{"compound": "monoclinic Na2 S3 Sn1", "space_group": "C2/m", "method": "G0W0 from r2SCAN", "hole energy at the onset of rapid impact ionization from G₀W₀ [eV]": 3.4, "G_0W_0 lifetime τe at E − E_CBM = 15 eV [fs]": 0.69, "computed Eg (G0W0, as used in the ionization rates) [eV]": 3.00}